First-principles data

| Compound | Symmetry | System | Method | Remark | Calculated band gap [eV] | experimental value |
|---|---|---|---|---|---|---|
| triclinic nickel tantalum fluoride (NiTa2F12) | No. 2 | two-dimensional (2D) nanosheet, 1 ML | PBEsol+DMFT | - | 5.73 | - |
| orthorhombic intermetallic Mg3Pd3Ga2 | No. 63 | - | HSE12s | - | 0.00 | - |
| rhombohedral intermetallic YSc2Pd4Zn(11-20) | No. 166 | 9.1 Å thick film | HSE06 hybrid DFT | - | 0.00 | - |
| monoclinic PtTiSe2Te2 | No. 8 | - | TM | - | 0.00 | - |
| orthorhombic titanium cobalt nickel silicide (TiCo2NiSi2) | No. 31 | - | HISS | - | 0.00 | - |
| Sr2ScBiO6 | R-3 | (11-20) surface, 5.8 Å film | HSEsol | - | 2.98 | - |
| Bi2Te2Se | P21/m | (010) surface, 8.7 Å film | HSE12s | doubtful: the cells may differ in a second way, such as a distortion that only some of them made, so their differences needn't come from the stated change | 1.10 | bulk Bi2Te2Se (R-3m): band gap = 0.3 eV |
| CsHIF7 | P-1 | - | HSE06 hybrid DFT | - | 6.63 | - |